First-principles data

We ran HSE06+D3 on C16H2O6N16Se18S2 in P-1 and found that its net magnetization is 0.00 μB/atom.
We ran r²SCAN on Sc3O5 in P1 and found that its net magnetization is 0.00 μB/atom.
When ReCoCu2AuGe in P31m is calculated with r²SCAN, the net magnetization is 0.01 μB/atom.
When GaS2 in Pbcn is calculated with r2SCAN+rVV10, the net magnetization is 0.00 μB/atom.
When Y2ScNi2Bi5 in Pm is calculated with r2SCAN+rVV10, the net magnetization is 0.00 μB/atom.
When barium fluorosilicate in F-43m is calculated with r²SCAN, the net magnetization is 0.00 μB/atom.
We ran r2SCAN+rVV10 on body-centered cubic aluminum and found that its net magnetization is 0.00 μB/atom.
When Ni2AuF6 in P21/c is calculated with r2SCAN+U, the net magnetization is 0.00 μB/atom.
We ran r²SCAN on Mg7B in R-3m and found that its net magnetization is 0.00 μB/atom.
We ran r²SCAN on BaNi2Fe2N4 in C2/c and found that its net magnetization is 0.00 μB/atom.
We ran r2SCAN+rVV10 on AlSnAsO4 in P21 and found that its net magnetization is 0.00 μB/atom.
When terbium orthoferrite in R3c is calculated with r²SCAN (remark: 4f moments left out), the net magnetization is 0.00 μB/atom.
When V2MoS6 in C2/m is calculated with r2SCAN+rVV10, the net magnetization is 0.00 μB/atom.
We ran r2SCAN+rVV10 on ZnNiSb2S5 in P3m1 and found that its net magnetization is 0.01 μB/atom.
When cubic CaZrF6 in Fm-3m is calculated with r²SCAN, the net magnetization is 0.00 μB/atom.
When AsTeF in P4/nmm is calculated with r2SCAN+rVV10, the net magnetization is 0.00 μB/atom.